First-principles data

According to r2SCAN meta-GGA, NbNiB [Pnma] has a density of 8.21 g/cm³, an energy above competing phases of -14 meV/atom, a cohesive energy of 6.38 eV/atom and a states at Fermi level of 0.13 per eV per atom. At the Boltzmann equation in r2SCAN+U level, MnVF<sub>4</sub> [P2/m, #10] (temperature: 300) shows a mean width of the phonons, as a share of their frequency, in r2SCAN+U at 300 K of 2.3 % and a share of the lattice thermal conductivity that is tunnelling between modes at 300 K by the Boltzmann equation in r2SCAN+U of 10.76 %. At the r2SCAN+U level, CsBaCuO<sub>2</sub> [Pnma, #62] shows a net moment of 0.00 μB/atom. According to AMSET without the carriers' screening of phonons (r2SCAN's bands fitted to HSE06's, with spin-orbit coupling), Hf<sub>4</sub>Zr<sub>6</sub>Rh<sub>9</sub>AuSn<sub>2</sub>Bi<sub>8</sub> [P-4, #81] (temperature: 900, bands: hse06, carriers: electrons, doping: 19) has a Seebeck coefficient with 10¹⁹ electrons per cm³ at 900 K by AMSET of -563 μV/K, a peak power factor with electrons at 900 K by AMSET of 34.7 μW/(cm K²), a peak power factor with electrons at 900 K by AMSET along the best axis of 64.7 μW/(cm K²), a ratio of the best axis's peak power factor with electrons at 900 K by AMSET to the worst axis's at that doping of 3.1 and a peak figure of merit with electrons at 900 K for an assumed lattice of 1.63. According to r2SCAN meta-GGA, a Sc<sub>3</sub>C<sub>4</sub>(110) slab [I4/m, #87] has a surface energy of 1.54 J/m2. At the an independent-particle absorption spectrum (r2SCAN+rVV10, shifted to HSE06's gap) level, K<sub>2</sub>Se<sub>5</sub> (potassium pentaselenide) [Cmcm, #63] (remark: 0.41 eV above the gap) shows a photon energy at which absorption reaches 1 per μm of 1.56 eV. According to r2SCAN meta-GGA, LiSc3O [Pm-3m] has a largest atomic moment of 0.14 μB, a magnetisation of 0.14 T, a size of the spin polarisation at Fermi level of 46 % and a lead of parallel spins over the best other order of 5 meV per magnetic atom. At the Boltzmann equation in r2SCAN+U level, Cs<sub>2</sub>MnO<sub>4</sub> (cesium manganate) [Pnma, #62] (temperature: 300) shows a mean width of the phonons, as a share of their frequency, at 300 K by the Boltzmann equation in r2SCAN+U of 38.1 %. At the r2SCAN meta-GGA level, Cs<sub>7</sub>GaAs<sub>2</sub> [Immm, #71] (wavelength: 555, thickness: 200) shows a least plasma energy over polarisations of 1.18 eV, a ratio of the second-greatest to the greatest of the three principal plasma energies of 0.70, a width of the clear window above the lowest plasmon of 0.83 eV, a reflectance at 555 nm of 9 %, a plasmonic quality −ε1/ε2 at 555 nm of 0.00 and a lightness L* of 35. According to r2SCAN meta-GGA, Y<sub>4</sub>ZrRuRhN [C2, #5] has a shear modulus of 35 GPa and a Young's modulus of 94 GPa. According to HSE06 with spin-orbit coupling, SbSe [R-3m, #166] has a band gap by HSE06 with spin-orbit coupling of 0.00 eV, an inversion energy by HSE06 (negative if inverted) of -0.16 eV and a topological band gap by HSE06 of 0.00 eV. According to r2SCAN meta-GGA, Lu<sub>6</sub>WO<sub>12</sub> [P2<sub>1</sub>/c, #14] has a net moment of 0.00 μB/atom. According to r2SCAN meta-GGA, Al2TiO5 [Pnnm] has a density of 3.22 g/cm³, an energy above competing phases of 69 meV/atom and a cohesive energy of 6.50 eV/atom. Measurements on Al2TiO5 (tialite, Cmcm) find a density of 3770 kg/m³. At the r2SCAN meta-GGA level, CaC6 [P63/mmc] shows a volume of 10.3 Å³/atom. According to r2SCAN+U, Ra<sub>2</sub>U<sub>3</sub>O<sub>11</sub> [Cm, #8] has an energy of formation of -3.29 eV/atom. According to r2SCAN meta-GGA, the (11-20) surface of ZnInPS [R3m] has a surface energy of 0.54 J/m2.